Computed values

## ZnAlN (zinc aluminum nitride) (R3m, rhombohedral)
r²SCAN results
crystallographic density Dx: 4.67 g/cm³
ΔE vs. competing phases: 158 meV atom⁻¹
atomization energy per atom: 4.21 eV/atom
density of states at the Fermi level: 0.13 per eV per atom

## Ca3Ag4Au3 (Pnma)
r²SCAN results
net spin moment: 0.00 μB per atom

## ZrNiCu2 (Cm)
r²SCAN results
crystallographic density Dx: 8.34 g/cm³
ΔE vs. competing phases: 39 meV atom⁻¹
atomization energy per atom: 4.77 eV/atom
density of states at the Fermi level: 0.61 per eV per atom

## Ta12CrGa5C6 (tantalum chromium gallium carbide) (P-62m, hexagonal)
PBEsol results
crystallographic density Dx: 13.16 g/cm³
ΔE vs. competing phases: 51 meV atom⁻¹
density of states at the Fermi level: 0.36 per eV per atom